crystal  space group  case  method  result  lab value
D022 NbAl3  -  +1% biaxial strain in the (110) plane  r²SCAN  calculated bandgap energy 0.0 eV  unstrained NbAl3 (phase not stated): band gap = 0 eV (metallic, no gap)
CH3N3O2S  P-1  -  HISS  calculated Eg (direct) 6.522 eV  -